{"formula": "Ag4CaSi2", "sg": "Cmmm, no. 65", "xc": "r2SCAN", "states at the Fermi level per eV per atom of its element (Ca 3d)": 0.28, "states at the Fermi level per eV per atom of its element (Ag 4d)": 0.056, "states at the Fermi level per eV per atom of its element (Si 3p)": 0.40}
{"formula": "CaGaPt", "sg": "Pnma, no. 62", "xc": "r2SCAN", "states at the Fermi level per eV per atom of its element (Ca 3d)": 0.37, "states at the Fermi level per eV per atom of its element (Pt 5d)": 0.26, "states at the Fermi level per eV per atom of its element (Ga 4s)": 0.057, "states at the Fermi level per eV per atom of its element (Ga 4p)": 0.79}
{"formula": "Al3Au2Sr", "sg": "C2/m, no. 12", "xc": "r2SCAN", "states at the Fermi level per eV per atom of its element (Sr 4d)": 0.57, "states at the Fermi level per eV per atom of its element (Au 5d)": 0.088, "states at the Fermi level per eV per atom of its element (Al 3p)": 0.44}
{"formula": "FeCo6", "sg": "I4/mmm", "xc": "r2SCAN", "states at the Fermi level per eV per atom of its element (Fe 3d)": 0.35, "states at the Fermi level per eV per atom of its element (Co 3d)": 0.77}
{"formula": "La4ScTe8Y3", "sg": "R-3m, no. 166", "xc": "r²SCAN+rVV10", "states at the Fermi level per eV per atom of its element (La 5d)": 0.96, "states at the Fermi level per eV per atom of its element (La 4f)": 0.24, "states at the Fermi level per eV per atom of its element (Y 4d)": 0.81, "states at the Fermi level per eV per atom of its element (Sc 3d)": 1.42, "states at the Fermi level per eV per atom of its element (Te 5s)": 0.006, "states at the Fermi level per eV per atom of its element (Te 5p)": 0.076}
{"formula": "CrNb4S8", "sg": "P63/mmc, no. 194", "xc": "r2SCAN", "states at the Fermi level per eV per atom of its element (Cr 3d)": 0.24, "states at the Fermi level per eV per atom of its element (Nb 4d)": 0.57, "states at the Fermi level per eV per atom of its element (S 3p)": 0.083}
{"formula": "CaCuGeSi2Sr", "sg": "Fmmm, no. 69", "xc": "r2SCAN", "states at the Fermi level per eV per atom of its element (Sr 4d)": 0.13, "states at the Fermi level per eV per atom of its element (Ca 3d)": 0.15, "states at the Fermi level per eV per atom of its element (Cu 3d)": 0.035, "states at the Fermi level per eV per atom of its element (Ge 4s)": 0.002, "states at the Fermi level per eV per atom of its element (Ge 4p)": 0.11, "states at the Fermi level per eV per atom of its element (Si 3p)": 0.14}
{"formula": "CaCo2Ga2B", "sg": "P4/mmm", "xc": "r2SCAN", "states at the Fermi level per eV per atom of its element (Ca 3d)": 0.15, "states at the Fermi level per eV per atom of its element (Co 3d)": 0.53, "states at the Fermi level per eV per atom of its element (Ga 4s)": 0.018, "states at the Fermi level per eV per atom of its element (Ga 4p)": 0.19, "states at the Fermi level per eV per atom of its element (B 2p)": 0.12}